Computed values

formula; system; functional; remark; thermodynamically stable charge state for all Fermi levels in the gap of amorphous InGaZnO4 [e]
interstitial sodium near the interface between amorphous SiO2 and the underlying amorphous InGaZnO4; 1.7 Å into the amorphous SiO2 from interface 2, bonded to 5 O at charge +1; TASK; "one site in one model; shallow levels aren't counted"; 1